At the r2SCAN level, bulk diffusion of Re in Ru (remark: this method missed its lab check) shows an energy barrier for migration of the pair formed by Re on a Ru site and a Ru vacancy of 2.46 eV.